Simulation summary

transition-state theory on r2SCAN+rVV10 predicts that one CO2 molecule in amorphous SiBCN with 8% H (modelled as Si28B24N54C8H10) (at one cell's bottleneck, in a ring of 7 Si, 4 B, 1 C and 10 N atoms, centred 2.17 Å from the nearest atom of the undisturbed glass, closest contact O to H 2.05 Å) (remark: not checked against measurements; the glass is a bond-switching model; for the intact gas, which may also react with the glass; uncertain by an order of magnitude or more; a real film may be far more permeable) has a log10 permeability coefficient (mol m⁻¹ s⁻¹ Pa⁻¹) for that cell at 200 °C, dilute gas of -24.9 and a log10 permeability coefficient (mol m⁻¹ s⁻¹ Pa⁻¹) for that cell at 400 °C, dilute gas of -22.2. transition-state theory on PBE0-D3(BJ) on r2SCAN+rVV10 geometries gives one He atom in amorphous Nb2O5 (remark: not checked against measurements; a learned potential made the glass; uncertain by an order of magnitude or more; a real film may be far more permeable) a lg P at 25 °C (permeability P in mol/(m·s·Pa), dilute permeant, median over 5 cells) of -22.6, a lg P at 200 °C (permeability P in mol/(m·s·Pa), dilute permeant, median over 5 cells) of -19.1 and a lg P at 400 °C (permeability P in mol/(m·s·Pa), dilute permeant, median over 5 cells) of -17.3. transition-state theory on r2SCAN+rVV10 gives one Cl2 molecule in phosphosilicate glass (PSG) with P:Si = 1:8 (Si$_{32}$P$_{4}$O$_{74}$ model) (single-cell bottleneck in a ring containing 8 silicon, 1 phosphorus and 9 oxygen atoms, center-to-nearest-atom distance 2.17 Å in the pristine glass, closest approach 2.72 Å between Cl and O) (remark: not checked against measurements; the glass is a bond-switching model; uncertain by an order of magnitude or more; a real film may be far more permeable) a log10 permeability coefficient (mol m⁻¹ s⁻¹ Pa⁻¹) for that cell at 25 °C, dilute gas of -36.2, a log10 permeability coefficient (mol m⁻¹ s⁻¹ Pa⁻¹) for that cell at 200 °C, dilute gas of -28.8, a log10 permeability coefficient (mol m⁻¹ s⁻¹ Pa⁻¹) for that cell at 400 °C, dilute gas of -24.9 and a log10 permeability coefficient (mol m⁻¹ s⁻¹ Pa⁻¹) for that cell at 900 °C, dilute gas of -20.9. transition-state theory on rev-vdW-DF2 on r2SCAN+rVV10 geometries predicts that one Xe atom in amorphous SiN:H network in which H makes up 20% of the atoms (Si$_{44}$N$_{62}$H$_{26}$ cell) (remark: not checked against measurements; the glass is a bond-switching model; uncertain by an order of magnitude or more; a real film may be far more permeable) has a lg P at 25 °C (permeability P in mol/(m·s·Pa), dilute permeant, median over 5 cells) of -110.4, a lg P at 200 °C (permeability P in mol/(m·s·Pa), dilute permeant, median over 5 cells) of -75.1 and a lg P at 400 °C (permeability P in mol/(m·s·Pa), dilute permeant, median over 5 cells) of -57.1. transition-state theory on r2SCAN+rVV10 predicts that one NO molecule in methylated silica glass (SiCOH) with three Si atoms for every two methyl groups (simulation cell Si$_{27}$C$_{18}$O$_{45}$H$_{54}$) (at the bottleneck of one simulation cell, centered 1.87 Å from the nearest atom of the unperturbed glass, shortest guest–host contact O···H 2.32 Å) (remark: not checked against measurements; the glass is a bond-switching model; the search can miss sites where the gas takes an electron or reacts; uncertain by an order of magnitude or more; a real film may be far more permeable) has a log10 permeability coefficient (mol m⁻¹ s⁻¹ Pa⁻¹) for that cell at 25 °C, dilute gas of -21.5, a log10 permeability coefficient (mol m⁻¹ s⁻¹ Pa⁻¹) for that cell at 200 °C, dilute gas of -19.1 and a log10 permeability coefficient (mol m⁻¹ s⁻¹ Pa⁻¹) for that cell at 400 °C, dilute gas of -17.9. transition-state theory on rev-vdW-DF2 on r2SCAN+rVV10 geometries predicts that one H2O molecule in amorphous C$_{96}$H$_{54}$ (a-C:H, [H] = 36 at.%) (remark: not checked against measurements; the glass is a bond-switching model; may hold only below about 10^3 Pa; for the intact gas, which may also react with the glass; uncertain by an order of magnitude or more; a real film may be far more permeable) has a lg P at 25 °C (permeability P in mol/(m·s·Pa), dilute permeant, median over 5 cells) of -34.2. transition-state theory on r2SCAN+rVV10 gives one triplet O2 molecule in non-crystalline SiC hydrogenated to 42 at.% H (cell formula Si$_{40}$C$_{44}$H$_{60}$) (at the bottleneck of one simulation cell, centered 1.46 Å from the nearest atom of the unperturbed glass, shortest guest–host contact O···H 2.11 Å) (remark: not checked against measurements; the glass is a bond-switching model; the search can miss sites where the gas takes an electron or reacts; the gas is partly an ion, which semilocal DFT favours; another electronic state may be lower; uncertain by an order of magnitude or more; a real film may be far more permeable) a log10 permeability coefficient (mol m⁻¹ s⁻¹ Pa⁻¹) for that cell at 25 °C, dilute gas of -42.2, a log10 permeability coefficient (mol m⁻¹ s⁻¹ Pa⁻¹) for that cell at 200 °C, dilute gas of -32.3 and a log10 permeability coefficient (mol m⁻¹ s⁻¹ Pa⁻¹) for that cell at 400 °C, dilute gas of -27.3. transition-state theory on r2SCAN+rVV10 gives one Ne atom in AlN in non-crystalline form (remark: not checked against measurements; a learned potential made the glass; uncertain by an order of magnitude or more; a real film may be far more permeable) a lg P at 25 °C (permeability P in mol/(m·s·Pa), dilute permeant, median over 5 cells) of -82.8, a lg P at 200 °C (permeability P in mol/(m·s·Pa), dilute permeant, median over 5 cells) of -57.5 and a lg P at 400 °C (permeability P in mol/(m·s·Pa), dilute permeant, median over 5 cells) of -44.7. transition-state theory on r2SCAN+rVV10 gives one N2 molecule in fluorosilicate glass (SiOF) with 7% F (modelled as Si36F8O68) (at one cell's bottleneck, in a ring of 8 Si and 8 O atoms, centred 2.42 Å from the nearest atom of the undisturbed glass, closest contact N to O 2.73 Å) (remark: not checked against measurements; the glass is a bond-switching model; uncertain by an order of magnitude or more; a real film may be far more permeable) a log10 permeability coefficient (mol m⁻¹ s⁻¹ Pa⁻¹) for that cell at 25 °C, dilute gas of -20.4, a log10 permeability coefficient (mol m⁻¹ s⁻¹ Pa⁻¹) for that cell at 200 °C, dilute gas of -18.3, a log10 permeability coefficient (mol m⁻¹ s⁻¹ Pa⁻¹) for that cell at 400 °C, dilute gas of -17.2 and a log10 permeability coefficient (mol m⁻¹ s⁻¹ Pa⁻¹) for that cell at 900 °C, dilute gas of -15.9. transition-state theory on r2SCAN+rVV10 gives one H2 molecule in TiSi$_{2}$O$_{6}$ in non-crystalline form (single-cell bottleneck in a ring containing 2 titanium, 4 silicon and 6 oxygen atoms, center-to-nearest-atom distance 1.94 Å in the pristine glass, closest approach 2.26 Å between H and O) (remark: not checked against measurements; a learned potential made the glass; uncertain by an order of magnitude or more; a real film may be far more permeable) a log10 permeability coefficient (mol m⁻¹ s⁻¹ Pa⁻¹) for that cell at 25 °C, dilute gas of -20.1, a log10 permeability coefficient (mol m⁻¹ s⁻¹ Pa⁻¹) for that cell at 200 °C, dilute gas of -17.5, a log10 permeability coefficient (mol m⁻¹ s⁻¹ Pa⁻¹) for that cell at 400 °C, dilute gas of -16.1 and a log10 permeability coefficient (mol m⁻¹ s⁻¹ Pa⁻¹) for that cell at 900 °C, dilute gas of -14.7. transition-state theory on r2SCAN+rVV10 predicts that one CH4 molecule in borophosphosilicate glass with three B and two P to 14 Si (modelled as Si28B6P4O75) (at one cell's bottleneck, centred 2.88 Å from the nearest atom of the undisturbed glass, closest contact H to O 2.45 Å) (remark: not checked against measurements; the glass is a bond-switching model; bonds of the glass change; the gas only turns or shifts at the saddle; counted from a lower form of the glass; uncertain by an order of magnitude or more; a real film may be far more permeable) has a log10 permeability coefficient (mol m⁻¹ s⁻¹ Pa⁻¹) for that cell at 25 °C, dilute gas of -32.1, a log10 permeability coefficient (mol m⁻¹ s⁻¹ Pa⁻¹) for that cell at 200 °C, dilute gas of -25.4, a log10 permeability coefficient (mol m⁻¹ s⁻¹ Pa⁻¹) for that cell at 400 °C, dilute gas of -21.9 and a log10 permeability coefficient (mol m⁻¹ s⁻¹ Pa⁻¹) for that cell at 900 °C, dilute gas of -18.2. transition-state theory on r2SCAN+rVV10 gives one CH4 molecule in non-crystalline SiOCN with 11 atom % H (represented by Si$_{40}$O$_{40}$N$_{18}$C$_{10}$H$_{14}$) (at one cell's bottleneck, in a ring of 9 Si, 2 C, 4 N and 3 O atoms, centred 1.66 Å from the nearest atom of the undisturbed glass, closest contact H to H 1.79 Å) (remark: not checked against measurements; the glass is a bond-switching model; uncertain by an order of magnitude or more; a real film may be far more permeable) a log10 permeability coefficient (mol m⁻¹ s⁻¹ Pa⁻¹) for that cell at 200 °C, dilute gas of -32.6 and a log10 permeability coefficient (mol m⁻¹ s⁻¹ Pa⁻¹) for that cell at 400 °C, dilute gas of -27.4. transition-state theory on r2SCAN+rVV10 gives one NO molecule in densified non-crystalline SiO$_{2}$ (diffusion bottleneck of a single cell, in an Si9O9 ring, centered 2.04 Å from the closest atom of the guest-free glass, closest contact d(N–O) = 2.23 Å) (remark: not checked against measurements; the glass is a bond-switching model; the search can miss sites where the gas takes an electron or reacts; uncertain by an order of magnitude or more; a real film may be far more permeable) a log10 permeability coefficient (mol m⁻¹ s⁻¹ Pa⁻¹) for that cell at 25 °C, dilute gas of -41.7, a log10 permeability coefficient (mol m⁻¹ s⁻¹ Pa⁻¹) for that cell at 200 °C, dilute gas of -32.1, a log10 permeability coefficient (mol m⁻¹ s⁻¹ Pa⁻¹) for that cell at 400 °C, dilute gas of -27.2 and a log10 permeability coefficient (mol m⁻¹ s⁻¹ Pa⁻¹) for that cell at 900 °C, dilute gas of -22.1. transition-state theory on r2SCAN+rVV10 gives one H2 molecule in amorphous Al2O3 (at one cell's bottleneck, in a ring of 6 Al and 6 O atoms, centred 1.62 Å from the nearest atom of the undisturbed glass, closest contact H to Al 1.91 Å) (remark: not checked against measurements; a learned potential made the glass; uncertain by an order of magnitude or more; a real film may be far more permeable) a log10 permeability coefficient (mol m⁻¹ s⁻¹ Pa⁻¹) for that cell at 25 °C, dilute gas of -61.3, a log10 permeability coefficient (mol m⁻¹ s⁻¹ Pa⁻¹) for that cell at 200 °C, dilute gas of -43.7 and a log10 permeability coefficient (mol m⁻¹ s⁻¹ Pa⁻¹) for that cell at 400 °C, dilute gas of -34.8. transition-state theory on r2SCAN on r2SCAN+rVV10 geometries gives one N2 molecule in ZrO$_{2}$ in non-crystalline form (remark: not checked against measurements; a learned potential made the glass; for the intact gas, which may also react with the glass; uncertain by an order of magnitude or more; a real film may be far more permeable; in some cells one of the path's saddles is unconfirmed, so the barrier may be too low, or a lower path may be missing) a lg P at 25 °C (permeability P in mol/(m·s·Pa), dilute permeant, median over 5 cells) of -104.6, a lg P at 200 °C (permeability P in mol/(m·s·Pa), dilute permeant, median over 5 cells) of -71.8 and a lg P at 400 °C (permeability P in mol/(m·s·Pa), dilute permeant, median over 5 cells) of -55.1. transition-state theory on r2SCAN+rVV10 gives one He atom in Al$_{3}$O$_{3}$N in non-crystalline form (remark: not checked against measurements; a learned potential made the glass; uncertain by an order of magnitude or more; a real film may be far more permeable) a lg P at 25 °C (permeability P in mol/(m·s·Pa), dilute permeant, median over 5 cells) of -46.3, a lg P at 200 °C (permeability P in mol/(m·s·Pa), dilute permeant, median over 5 cells) of -34.2 and a lg P at 400 °C (permeability P in mol/(m·s·Pa), dilute permeant, median over 5 cells) of -28.1. transition-state theory on r2SCAN+rVV10 gives one CH4 molecule in organosilicate glass (SiCOH) with CH2 as a quarter of its bridges (modelled as Si32C16O48H32) (at one cell's bottleneck, in a ring of 11 Si, 5 C and 6 O atoms, centred 1.43 Å from the nearest atom of the undisturbed glass, closest contact H to H 1.79 Å) (remark: not checked against measurements; the glass is a bond-switching model; uncertain by an order of magnitude or more; a real film may be far more permeable) a log10 permeability coefficient (mol m⁻¹ s⁻¹ Pa⁻¹) for that cell at 25 °C, dilute gas of -38.1, a log10 permeability coefficient (mol m⁻¹ s⁻¹ Pa⁻¹) for that cell at 200 °C, dilute gas of -29.5 and a log10 permeability coefficient (mol m⁻¹ s⁻¹ Pa⁻¹) for that cell at 400 °C, dilute gas of -25.1. transition-state theory on r2SCAN+rVV10 predicts that one HF molecule in amorphous silicon oxycarbide with 9% C and no H (modelled as Si42C10O64) (at one cell's bottleneck, in a ring of 13 Si, 1 C and 12 O atoms, centred 2.87 Å from the nearest atom of the undisturbed glass, closest contact H to O 2.29 Å) (remark: not checked against measurements; the glass is a bond-switching model; for the intact gas, which may also react with the glass; a lower path may be missing; uncertain by an order of magnitude or more; a real film may be far more permeable) has a log10 permeability coefficient (mol m⁻¹ s⁻¹ Pa⁻¹) for that cell at 200 °C, dilute gas of -11.1, a log10 permeability coefficient (mol m⁻¹ s⁻¹ Pa⁻¹) for that cell at 400 °C, dilute gas of -11.8 and a log10 permeability coefficient (mol m⁻¹ s⁻¹ Pa⁻¹) for that cell at 900 °C, dilute gas of -12.3. transition-state theory on r2SCAN on r2SCAN+rVV10 geometries predicts that one Ne atom in SiO$_{2}$ glass with six Si atoms per OH group (represented by Si$_{36}$O$_{75}$H$_{6}$) (remark: not checked against measurements; the glass is a bond-switching model; uncertain by an order of magnitude or more; a real film may be far more permeable; in some cells the top is approximate, as no saddle converged) has a lg P at 25 °C (permeability P in mol/(m·s·Pa), dilute permeant, median over 5 cells) of -20.8, a lg P at 200 °C (permeability P in mol/(m·s·Pa), dilute permeant, median over 5 cells) of -18.2 and a lg P at 400 °C (permeability P in mol/(m·s·Pa), dilute permeant, median over 5 cells) of -16.9. transition-state theory on PBE0-D3(BJ) on r2SCAN+rVV10 geometries predicts that one Ar atom in amorphous SiOₓ with x = 1.75 (modelled as Si40O70) (remark: not checked against measurements; the glass is a bond-switching model; may hold only below about 10^5 Pa; uncertain by an order of magnitude or more; a real film may be far more permeable) has a lg P at 25 °C (permeability P in mol/(m·s·Pa), dilute permeant, median over 5 cells) of -36.0. transition-state theory on PBE0-D3(BJ) on r2SCAN+rVV10 geometries gives one N2 molecule in Al$_{2}$SiO$_{5}$ in non-crystalline form (remark: not checked against measurements; a learned potential made the glass; uncertain by an order of magnitude or more; a real film may be far more permeable; in some cells a lower path may be missing, or the top is approximate, as no saddle converged) a lg P at 25 °C (permeability P in mol/(m·s·Pa), dilute permeant, median over 5 cells) of -65.6, a lg P at 200 °C (permeability P in mol/(m·s·Pa), dilute permeant, median over 5 cells) of -47.2, a lg P at 400 °C (permeability P in mol/(m·s·Pa), dilute permeant, median over 5 cells) of -37.8 and a lg P at 900 °C (permeability P in mol/(m·s·Pa), dilute permeant, median over 5 cells) of -28.2. transition-state theory on PBE0-D3(BJ) on r2SCAN+rVV10 geometries predicts that one NH3 molecule in carbon-doped oxide (SiCOH) with one CH3 for every three Si (amorphous Si$_{30}$C$_{10}$O$_{55}$H$_{30}$ model) (remark: not checked against measurements; the glass is a bond-switching model; uncertain by an order of magnitude or more; a real film may be far more permeable; in some cells what the saddle joins is unconfirmed, or a lower path may be missing, or the top is approximate, as no saddle converged) has a lg P at 200 °C (permeability P in mol/(m·s·Pa), dilute permeant, median over 5 cells) of -18.8 and a lg P at 400 °C (permeability P in mol/(m·s·Pa), dilute permeant, median over 5 cells) of -17.5. transition-state theory on rev-vdW-DF2 on r2SCAN+rVV10 geometries gives one NO molecule in Si$_{4}$O$_{5}$N$_{2}$ in non-crystalline form (remark: not checked against measurements; a learned potential made the glass; the search can miss sites where the gas takes an electron or reacts; uncertain by an order of magnitude or more; a real film may be far more permeable) a lg P at 25 °C (permeability P in mol/(m·s·Pa), dilute permeant, median over 5 cells) of -38.7, a lg P at 200 °C (permeability P in mol/(m·s·Pa), dilute permeant, median over 5 cells) of -30.1, a lg P at 400 °C (permeability P in mol/(m·s·Pa), dilute permeant, median over 5 cells) of -25.7 and a lg P at 900 °C (permeability P in mol/(m·s·Pa), dilute permeant, median over 5 cells) of -21.2. transition-state theory on r2SCAN+rVV10 gives one H2O molecule in HfSiO$_{4}$ in non-crystalline form (single-cell bottleneck in a ring containing 2 hafnium, 5 silicon and 7 oxygen atoms, center-to-nearest-atom distance 1.82 Å in the pristine glass, closest approach 1.77 Å between H and O) (remark: not checked against measurements; a learned potential made the glass; for the intact gas, which may also react with the glass; uncertain by an order of magnitude or more; a real film may be far more permeable) a log10 permeability coefficient (mol m⁻¹ s⁻¹ Pa⁻¹) for that cell at 200 °C, dilute gas of -18.2, a log10 permeability coefficient (mol m⁻¹ s⁻¹ Pa⁻¹) for that cell at 400 °C, dilute gas of -17.4 and a log10 permeability coefficient (mol m⁻¹ s⁻¹ Pa⁻¹) for that cell at 900 °C, dilute gas of -16.4. transition-state theory on r2SCAN on r2SCAN+rVV10 geometries gives one H2 molecule in amorphous MgSiO3 (remark: not checked against measurements; a learned potential made the glass; uncertain by an order of magnitude or more; a real film may be far more permeable; in some cells counted from a lower form of the glass, or a lower path may be missing) a lg P at 25 °C (permeability P in mol/(m·s·Pa), dilute permeant, median over 5 cells) of -39.2, a lg P at 200 °C (permeability P in mol/(m·s·Pa), dilute permeant, median over 5 cells) of -29.7, a lg P at 400 °C (permeability P in mol/(m·s·Pa), dilute permeant, median over 5 cells) of -24.9 and a lg P at 900 °C (permeability P in mol/(m·s·Pa), dilute permeant, median over 5 cells) of -20.0.